Task: estimate the WC result for a neutral Ga-on-Te antisite in MgGaAlSe3Te [P1] (35-atom cell, from the pure elements) (remark: doubtful: it includes the strain energy of another functional's geometry).
Answer: formation energy 2.50 eV

Task: estimate the DFT (r2SCAN) result for the CdSnGe2O6 (010) surface [C2/c, no. 15] (10.0 Å film).
Answer: theoretical smallest direct gap 1.760 eV

Q: What does SevenNet-l3i5+D3(BJ) (machine-learned potential) give for the (110) surface of InGaSb2 [Pmc21] (3.9 Å film)?
A: The surface energy is 0.47 J/m².

Task: estimate the DFT-PBEsol result for the Ti2Nb (001) surface [I4/mmm, no. 139] (17.5 Å film).
Answer: surface energy 1.74 J/m²

Task: estimate the SevenNet-l3i5 (machine-learned potential) result for LaPdNiGe2 [P4/nmm].
Answer: volume 18.5 Å³ per atom

Q: What does HSEsol give for VIr2Zn [P4/mmm, no. 123]?
A: The theoretical band gap is 0.00 eV.

Task: estimate the r2SCAN+D3(BJ) result for the CN (010) surface [Pnnm, no. 58] (15.8 Å film) (remark: doubtful: it includes the strain energy of another functional's geometry).
Answer: surface energy 2.46 J/m²

Task: estimate the r2SCAN+D3(BJ) result for the ScZrIn (100) surface [I4mm, no. 107] (4.9 Å film).
Answer: work function 3.28 eV

Q: What does DFT-PBEsol give for Mo2WPt6Cu2Ni [Amm2, no. 38]?
A: The volume is 14.0 Å³ per atom.

Task: estimate the hybrid DFT (HSE06) result for the (11-20) surface of In2Ga2PSb3 [P3m1] (8.7 Å film).
Answer: theoretical smallest direct gap 1.684 eV

Task: estimate the DFT-PBEsol result for a sodium-for-hafnium substitution in YHfIr2 [P4/mmm, no. 123] (1 in 8).
Answer: substitution energy 2.57 eV

Task: estimate the optB88-vdW result for BaTa2S6 [C2/m, no. 12].
Answer: theoretical band gap 1.19 eV

Task: estimate the BLYP result for a platinum-for-silicon substitution in γ-pentaniobium trisilicide (16.7% Pt).
Answer: density of states within about 0.4 eV of the Fermi level 0.707 states/eV per atom

Q: What does DFT-PBEsol give for Ba2Mg2ScBi4 [C2/m]?
A: The lowest optical phonon at the zone centre (negative if imaginary) is 47.79 cm⁻¹.

Task: estimate the HISS result for the Ca2Cu2Sn (010) surface [C2/c, no. 15] (5.6 Å film).
Answer: density of states within about 0.4 eV of the Fermi level 0.449 states/eV per atom

Task: estimate the PET-MAD-S 1.6 (machine-learned potential) result for a neutral magnesium vacancy in MgZr3N [Pm-3m, no. 221] (35-atom cell, from the pure elements).
Answer: formation energy 2.64 eV

Q: What does DFT-PBEsol give for a neutral oxygen vacancy (site 4 of 5) in Sn3GeO5 [P21, no. 4] (36-atom cell, from the pure elements)?
A: The formation energy is 3.19 eV.

Q: What does r2SCAN+rVV10 give for a sheet of Hf3Zr2S2Se8 [Cm] (2 layers)?
A: The hole mass (harmonic mean over directions) is 0.209 m_e.

Q: What does revTPSS give for NbMo2RuN4 [P3m1, no. 156]?
A: The density of states within about 0.4 eV of the Fermi level is 0.469 states/eV per atom.

Q: What does HISS+SOC give for AgAlGeS4 [I-4, no. 82]?
A: The theoretical widest gap near the Fermi level is 3.914 eV and the theoretical gap between filled and empty levels is 3.914 eV.

Task: estimate the hybrid DFT (HSE06) result for GaAl7N8 [Amm2, no. 38].
Answer: theoretical widest gap near the Fermi level 4.361 eV and theoretical gap between filled and empty levels 4.361 eV

Task: estimate the DFT-PBEsol result for the Ni4Cu3 (100) surface [I4/mmm, no. 139] (6.2 Å film).
Answer: work function 4.67 eV

Q: What does rev-vdW-DF2 give for the (10-10) surface of MgLaPd [P-62m] (19.8 Å film)?
A: The work function is 2.89 eV.

Q: What does DFT (r2SCAN) give for the Co5Pt2 (001) surface [C2/m, no. 12] (11.4 Å film)?
A: The density of states within about 0.2 eV of the Fermi level is 0.780 states/eV per atom, the spin polarisation near the Fermi level is -66.30 % and the largest spin moment on one atom is 2.182 μB.